Computed values

crystal, symmetry, method, remark, result
H2O8SrTe2, "P21/c, no. 14", r²SCAN, with most of the surface rearranged, Wulff-averaged surface energy 0.54 J m-2; Wulff area fraction of the main facet family 40 %; Wulff shape flatness 1.39; degree of elongation of the equilibrium particle shape 1.56; particle sphericity from the Wulff construction 0.87; formation energy at a particle size of 5 nm -1.388 eV/atom
O9Th2V2, "Cmce, no. 64", r2SCAN+U, -, bulk elastic modulus 112 GPa
Be8Cu2PtZn(0001) slab, "R3m, no. 160", r²SCAN, -, surface energy γ 2.0 J m-2
O7Rb4V2, "P-3m1, no. 164", r²SCAN, -, calculated density 3.63 g/cc; energy relative to competing phases 72 meV/atom; cohesive energy Ec 4.87 eV/atom